According to r2SCAN, non-crystalline In-Ga-Zn oxide with In, Ga and Zn in a 5:1:3 molar ratio (remark: a learned potential made the glass) has an average Bader charge of In of 1.93 e, an average Bader charge of Ga of 1.93 e, an average Bader charge of Zn of 1.30 e and an average Bader charge of O of -1.29 e.